First-principles data

crystal  space group  method  ΔEf [eV/atom]
RbICl6  R-3m  PET-MAD-S 1.6 (machine-learned potential)  -0.79